When Sb substituting for W (next to 6 S) in W3VS7Te (space group P1) (1 in 6) is calculated with BEEF-vdW, the density of states within about 0.4 eV of the Fermi level is 0.296 states/eV per atom.
We ran LDA on PtAu (space group P4/nmm, No. 129) and found that its density of states within about 0.4 eV of the Fermi level is 0.883 states/eV per atom.
When Pd_Cu in Y2ScNiCu2Al3 (space group Amm2, No. 38) (1-in-8 replacement) is calculated with HSE06, the density of states within about 0.4 eV of the Fermi level is 0.549 states/eV per atom.
When HfTi5N5 (space group C2/m, No. 12) is calculated with PBEsol, the density of states within about 0.4 eV of the Fermi level is 0.469 states/eV per atom.
We ran HSE06 on Zr2CoGe2 (space group C2/m, No. 12) and found that its density of states within about 0.4 eV of the Fermi level is 0.448 states/eV per atom.
When BaNb4O6 (space group P4/mmm, No. 123) is calculated with r2SCAN, the density of states within about 0.4 eV of the Fermi level is 0.231 states/eV per atom.
We ran HSE06 on W_Hf in Hf2AlGe4 (space group P-4m2, No. 115) (1-in-8 replacement) and found that its density of states within about 0.4 eV of the Fermi level is 0.229 states/eV per atom.
When Nb2Ni2GeSi (space group Pmc21, No. 26) is calculated with HSE12s, the density of states within about 0.4 eV of the Fermi level is 0.423 states/eV per atom.
When Ba2AgZn4Al3 (space group P-4m2) is calculated with r2SCAN, the density of states within about 0.4 eV of the Fermi level is 0.476 states/eV per atom.
We ran r2SCAN+SOC on Pb_In (12-fold site) in BaPt4In6 (space group P-6m2, No. 187) (1-in-18 replacement) and found that its density of states within about 0.4 eV of the Fermi level is 0.353 states/eV per atom.
We ran PBEsol on neutral V_Sc (next to 1 Au, 3 S and 2 Se) in Sc4AuSeS2 (space group P2/m, No. 10) (32-atom supercell) and found that its density of states within about 0.4 eV of the Fermi level is 0.556 states/eV per atom.
When Y_Mo in β-molybdenum digermanide (1-in-9 replacement) is calculated with PBEsol, the density of states within about 0.4 eV of the Fermi level is 0.308 states/eV per atom.
We ran HSE06 on Zn_Al in Pd2Au2Al (space group I4/mmm, No. 139) (1-in-5 replacement) and found that its density of states within about 0.4 eV of the Fermi level is 0.230 states/eV per atom.
We ran PBEsol on neutral Fe_Ni in Fe2CoNi (space group Cm, No. 8) (36-atom supercell) and found that its density of states within about 0.4 eV of the Fermi level is 1.375 states/eV per atom, its spin polarisation near the Fermi level is -20.16 % and its largest spin moment on one atom is 2.643 μB.
When Ti substituting for Zr in Zr3Mo3N4 (space group R32) (1 in 12) is calculated with HSE06, the density of states within about 0.4 eV of the Fermi level is 0.373 states/eV per atom.
When Te_Se (site 1 of 2) in Pd3Se4 (space group R-3m, No. 166) (1-in-16 replacement) is calculated with r2SCAN+D3(BJ), the density of states within about 0.4 eV of the Fermi level is 0.382 states/eV per atom.